Simulation summary

Task: estimate the r2SCAN+rVV10 result for LaBi5 in Cmmm.
Answer: absorption cross section per unit volume of a small sphere in water from 400 to 700 nm 11 μm²/μm³ and absorption cross section per unit volume of a small sphere in water from 700 to 1350 nm 2.8 μm²/μm³

Task: estimate the r2SCAN meta-GGA result for YSc5Zn6 in Immm.
Answer: absorption cross section per unit volume of a small sphere in water from 400 to 700 nm 17 μm²/μm³ and absorption cross section per unit volume of a small sphere in water from 700 to 1350 nm 6.6 μm²/μm³

Task: estimate the r2SCAN meta-GGA result for Sc3Ru2Ge in P4/mmm.
Answer: absorption cross section per unit volume of a small sphere in water from 400 to 700 nm 14 μm²/μm³ and absorption cross section per unit volume of a small sphere in water from 700 to 1350 nm 4.2 μm²/μm³

Q: What does r2SCAN+rVV10 give for Bi5S7 in C2/m?
A: The absorption cross section per unit volume of a small sphere in water from 400 to 700 nm is 5.2 μm²/μm³ and the absorption cross section per unit volume of a small sphere in water from 700 to 1350 nm is 5.0 μm²/μm³.

Task: estimate the r2SCAN meta-GGA result for ScZrAl in I4mm.
Answer: absorption cross section per unit volume of a small sphere in water from 400 to 700 nm 16 μm²/μm³ and absorption cross section per unit volume of a small sphere in water from 700 to 1350 nm 4.8 μm²/μm³

Task: estimate the r2SCAN meta-GGA result for Sc2CoZn in Fm-3m.
Answer: absorption cross section per unit volume of a small sphere in water from 400 to 700 nm 17 μm²/μm³ and absorption cross section per unit volume of a small sphere in water from 700 to 1350 nm 9.9 μm²/μm³

Q: What does r2SCAN+rVV10 give for Ba2AgS2I2 in I4/mmm?
A: The absorption cross section per unit volume of a small sphere in water from 400 to 700 nm is 8.1 μm²/μm³ and the absorption cross section per unit volume of a small sphere in water from 700 to 1350 nm is 9.5 μm²/μm³.

Task: estimate the r2SCAN meta-GGA result for hexagonal epsilon-NbN.
Answer: absorption cross section per unit volume of a small sphere in water from 400 to 700 nm 6.9 μm²/μm³ and absorption cross section per unit volume of a small sphere in water from 700 to 1350 nm 1.7 μm²/μm³

Task: estimate the r2SCAN meta-GGA result for Pd2Pt5Bi in Pbam.
Answer: absorption cross section per unit volume of a small sphere in water from 400 to 700 nm 14 μm²/μm³ and absorption cross section per unit volume of a small sphere in water from 700 to 1350 nm 3.3 μm²/μm³

Task: estimate the r2SCAN+U result for quadruple perovskite PrCu3Mn4O12.
Answer: absorption cross section per unit volume of a small sphere in water from 400 to 700 nm 7.7 μm²/μm³ and absorption cross section per unit volume of a small sphere in water from 700 to 1350 nm 4.2 μm²/μm³

Q: What does r2SCAN meta-GGA give for FeCoAlSi in Pmmm?
A: The absorption cross section per unit volume of a small sphere in water from 400 to 700 nm is 15 μm²/μm³ and the absorption cross section per unit volume of a small sphere in water from 700 to 1350 nm is 5.5 μm²/μm³.

Task: estimate the r2SCAN meta-GGA result for Cu3Co3S8 in R-3m.
Answer: absorption cross section per unit volume of a small sphere in water from 400 to 700 nm 18 μm²/μm³ and absorption cross section per unit volume of a small sphere in water from 700 to 1350 nm 6.5 μm²/μm³

Q: What does r2SCAN meta-GGA give for In3Ga in Pmmn?
A: The absorption cross section per unit volume of a small sphere in water from 400 to 700 nm is 4.8 μm²/μm³ and the absorption cross section per unit volume of a small sphere in water from 700 to 1350 nm is 1.4 μm²/μm³.

Q: What does r2SCAN meta-GGA give for La2Sn5 in Cmmm?
A: The absorption cross section per unit volume of a small sphere in water from 400 to 700 nm is 15 μm²/μm³ and the absorption cross section per unit volume of a small sphere in water from 700 to 1350 nm is 3.7 μm²/μm³.

Q: What does r2SCAN meta-GGA give for SrGa2Sn2 in I4/mmm?
A: The absorption cross section per unit volume of a small sphere in water from 400 to 700 nm is 9.9 μm²/μm³ and the absorption cross section per unit volume of a small sphere in water from 700 to 1350 nm is 4.2 μm²/μm³.

Task: estimate the r2SCAN meta-GGA result for ZrTi5Ru4 in P4/mmm.
Answer: absorption cross section per unit volume of a small sphere in water from 400 to 700 nm 7.8 μm²/μm³ and absorption cross section per unit volume of a small sphere in water from 700 to 1350 nm 3.7 μm²/μm³

Task: estimate the r2SCAN+rVV10 result for La6NiOs2Br3 in C2/m.
Answer: absorption cross section per unit volume of a small sphere in water from 400 to 700 nm 12 μm²/μm³ and absorption cross section per unit volume of a small sphere in water from 700 to 1350 nm 7.7 μm²/μm³

Q: What does r2SCAN+rVV10 give for Sr4Pt2Bi5 in P2/m?
A: The absorption cross section per unit volume of a small sphere in water from 400 to 700 nm is 14 μm²/μm³ and the absorption cross section per unit volume of a small sphere in water from 700 to 1350 nm is 5.8 μm²/μm³.

Task: estimate the r2SCAN meta-GGA result for Mg16TaAl12 in I-43m.
Answer: absorption cross section per unit volume of a small sphere in water from 400 to 700 nm 6.9 μm²/μm³ and absorption cross section per unit volume of a small sphere in water from 700 to 1350 nm 2.1 μm²/μm³

Q: What does r2SCAN meta-GGA give for CrFe2Ni in I4/mmm?
A: The absorption cross section per unit volume of a small sphere in water from 400 to 700 nm is 9.3 μm²/μm³ and the absorption cross section per unit volume of a small sphere in water from 700 to 1350 nm is 3.4 μm²/μm³.

Task: estimate the r2SCAN meta-GGA result for TiTaFeRu in P4mm.
Answer: absorption cross section per unit volume of a small sphere in water from 400 to 700 nm 8.9 μm²/μm³ and absorption cross section per unit volume of a small sphere in water from 700 to 1350 nm 4.1 μm²/μm³

Task: estimate the r2SCAN+rVV10 result for Sr2LaN2 in R-3m.
Answer: absorption cross section per unit volume of a small sphere in water from 400 to 700 nm 13 μm²/μm³ and absorption cross section per unit volume of a small sphere in water from 700 to 1350 nm 4.4 μm²/μm³

Task: estimate the r2SCAN meta-GGA result for Hf4RhGa in I422.
Answer: absorption cross section per unit volume of a small sphere in water from 400 to 700 nm 17 μm²/μm³ and absorption cross section per unit volume of a small sphere in water from 700 to 1350 nm 3.8 μm²/μm³

Q: What does r2SCAN meta-GGA give for ScCu2Zn2Ga2 in C2/m?
A: The absorption cross section per unit volume of a small sphere in water from 400 to 700 nm is 16 μm²/μm³ and the absorption cross section per unit volume of a small sphere in water from 700 to 1350 nm is 4.4 μm²/μm³.

Q: What does r2SCAN+rVV10 give for BaSrPt in P3m1?
A: The absorption cross section per unit volume of a small sphere in water from 400 to 700 nm is 31 μm²/μm³ and the absorption cross section per unit volume of a small sphere in water from 700 to 1350 nm is 10 μm²/μm³.

Q: What does r2SCAN meta-GGA give for W4Mn3 in P6/mmm?
A: The absorption cross section per unit volume of a small sphere in water from 400 to 700 nm is 10 μm²/μm³ and the absorption cross section per unit volume of a small sphere in water from 700 to 1350 nm is 3.2 μm²/μm³.

Task: estimate the r2SCAN meta-GGA result for Ag8In in I4/mmm.
Answer: absorption cross section per unit volume of a small sphere in water from 400 to 700 nm 34 μm²/μm³ and absorption cross section per unit volume of a small sphere in water from 700 to 1350 nm 0.73 μm²/μm³

Task: estimate the r2SCAN meta-GGA result for Y2Mg7 in Cmcm.
Answer: absorption cross section per unit volume of a small sphere in water from 400 to 700 nm 19 μm²/μm³ and absorption cross section per unit volume of a small sphere in water from 700 to 1350 nm 3.8 μm²/μm³

Task: estimate the r2SCAN meta-GGA result for TiRh2Cu in P4/mmm.
Answer: absorption cross section per unit volume of a small sphere in water from 400 to 700 nm 7.0 μm²/μm³ and absorption cross section per unit volume of a small sphere in water from 700 to 1350 nm 3.1 μm²/μm³

Q: What does r2SCAN meta-GGA give for SrNi5Sb3 in Cmcm?
A: The absorption cross section per unit volume of a small sphere in water from 400 to 700 nm is 27 μm²/μm³ and the absorption cross section per unit volume of a small sphere in water from 700 to 1350 nm is 6.2 μm²/μm³.

Task: estimate the r2SCAN meta-GGA result for LiPdPb in P6_3/mmc.
Answer: absorption cross section per unit volume of a small sphere in water from 400 to 700 nm 27 μm²/μm³ and absorption cross section per unit volume of a small sphere in water from 700 to 1350 nm 3.5 μm²/μm³

Task: estimate the r2SCAN meta-GGA result for Au5Ga4 in I4/m.
Answer: absorption cross section per unit volume of a small sphere in water from 400 to 700 nm 15 μm²/μm³ and absorption cross section per unit volume of a small sphere in water from 700 to 1350 nm 3.8 μm²/μm³